Simulation summary

r2SCAN meta-GGA gives an O atom (bonded to 3 Ga; 3.76 Å from the defect) at interstitial H (charge -1; as a hydroxyl; nearest metals In at 2.5 Å, In at 2.5 Å, Ga at 2.5 Å, Ga at 2.6 Å and In at 2.6 Å) in a-InGaO (In:Ga = 1:2) (remark: such values missed their lab check; a learned potential made the glass; metals trap two of the electrons, and in HSE06 such forms are almost never as stable as charge +1) a quadrupole coupling C_Q of ¹⁷O of 4.19 MHz and a field-gradient asymmetry η of 0.46.
HSE06 on r²SCAN geometries predicts that an O atom (bonded to 3 In and 1 Ga; 2.81 Å from the defect) at an O vacancy holding one H (charge +1; as H on metal; the missing O was bonded to 4 In; nearest metals In at 2.1 Å, In at 2.2 Å, In at 2.6 Å, In at 2.6 Å and In at 3.7 Å) in amorphous multicomponent oxide with In, Ga and Zn cations in a mole ratio of 3:1:1 (remark: such values missed their lab check; a learned potential made the glass) has a quadrupole coupling C_Q of ¹⁷O of -2.99 MHz.
r2SCAN meta-GGA predicts that an O atom (bonded to 3 Ga at 1.86 to 1.92 Å) in a-GaZnO (Ga:Zn = 2:1) (quenched structure 5, no defects) (remark: such values missed their lab check; a learned potential made the glass) has a quadrupole coupling C_Q of ¹⁷O of 5.27 MHz and a field-gradient asymmetry η of 0.37.
HSE06 on r²SCAN geometries gives an O atom (bonded to 3 In; 3.19 Å from the defect) at an O vacancy with one H 3.6 Å away (charge -1; as H on metal; the missing O was bonded to 3 In and 1 Zn; the metals nearest to the vacant site are In at 1.7 Å, In at 2.0 Å, In at 2.3 Å, In at 3.5 Å and In at 3.9 Å) in amorphous multicomponent oxide with In, Ga and Zn cations in a mole ratio of 10:1:1 (remark: such values missed their lab check; a learned potential made the glass; it may ionize in a larger cell; metals trap two of the electrons, and in HSE06 such forms are almost never as stable as charge +1) a quadrupole coupling C_Q of ¹⁷O of -3.47 MHz.
HSE06 on r²SCAN geometries predicts that an O atom (bonded to 3 In; 3.25 Å from the defect) at an O vacancy (charge +2; the missing O was bonded to 1 In and 3 Zn; nearest metals Zn at 1.8 Å, Zn at 2.0 Å, In at 2.7 Å, Zn at 2.7 Å and In at 3.3 Å) in a-InZnO (In:Zn = 2:1) (remark: such values missed their lab check; a learned potential made the glass) has a quadrupole coupling C_Q of ¹⁷O of -3.84 MHz.
r2SCAN meta-GGA gives an O atom (bonded to 3 Ga; 3.51 Å from the defect) at interstitial H (charge +1; as a hydroxyl; nearest metals Ga at 2.3 Å, In at 2.6 Å, In at 2.7 Å, In at 2.9 Å and In at 2.9 Å) in amorphous In-Ga-Zn oxide (In:Ga:Zn = 2:3:1) (remark: such values missed their lab check; a learned potential made the glass) a quadrupole coupling C_Q of ¹⁷O of 5.97 MHz and a field-gradient asymmetry η of 0.32.
HSE06 on r²SCAN geometries gives an O atom (bonded to 3 Ga; 3.89 Å from the defect) at interstitial H (charge +1; as a hydroxyl; nearest metals Ga at 2.4 Å, Ga at 2.5 Å, Ga at 2.5 Å, Ga at 2.6 Å and Ga at 3.0 Å) in amorphous Ga2O3 (a-Ga2O3) (remark: such values missed their lab check; a learned potential made the glass) a quadrupole coupling C_Q of ¹⁷O of 7.25 MHz.
HSE06 on r²SCAN geometries predicts that an O atom (bonded to 2 Ga and 1 Zn; 3.49 Å from the defect) at interstitial H (charge +1; as a hydroxyl; nearest metals Ga at 2.4 Å, Ga at 2.5 Å, Zn at 2.8 Å, Zn at 2.8 Å and Ga at 3.0 Å) in a-GaZnO (Ga:Zn = 1:1) (remark: such values missed their lab check; a learned potential made the glass) has a quadrupole coupling C_Q of ¹⁷O of 5.65 MHz.